DFT results

Q: What does r²SCAN+D3(BJ) give for F(O) (site 3 of 10) in YScSiO5 (C2) (1-in-20 replacement)?
A: The calculated widest DOS gap near the Fermi level EF is 4.717 eV and the calculated energy of the lowest unoccupied state relative to the highest occupied state is 0.416 eV.